First-principles data

[r2SCAN+rVV10] HfLi2Cl6 (space group P-31m): total magnetic moment per atom = 0.0 μ_B/atom
[r2SCAN+rVV10] ordered HgTe0.5S0.5 (space group I-42d): total magnetic moment per atom = 0.0 μ_B/atom
[r2SCAN] Al3Rb6H4F11 (space group P4/mmm): total magnetic moment per atom = 0.0 μ_B/atom
[r2SCAN+U+rVV10] CrCoO4 (space group R-3): total magnetic moment per atom = 0.0 μ_B/atom
[r2SCAN+rVV10] CaSn2O3 (space group Pnma): total magnetic moment per atom = 0.0 μ_B/atom
[HSE06] Mn3Al2Si3O12 (space group Ia-3d): total magnetic moment per atom = 0.0 μ_B/atom
[r2SCAN] MgMoO4 (space group P-1): total magnetic moment per atom = 0.0 μ_B/atom
[r2SCAN+U] Mo2CaO4 (space group Fd-3m): total magnetic moment per atom = 0.0 μ_B/atom
[r2SCANh] Ga5Ag12TlB6O24 (space group C2): total magnetic moment per atom = 0.0 μ_B/atom
[r2SCAN] Ca5Sb3 (space group P63/mcm): total magnetic moment per atom = 0.1 μ_B/atom
[PBEsol] Pt4Ag6F (space group P2/m): total magnetic moment per atom = 0.0 μ_B/atom
[r2SCAN] Yb4ZrN4 (space group R-3m) (remark: the magnetic order is undecided): total magnetic moment per atom = 0.0 μ_B/atom